When SrAg2AlSe4(001) surface in I222, no. 23 (11.7 Å film) is calculated with r2SCAN, the work function φ is 5.84 eV.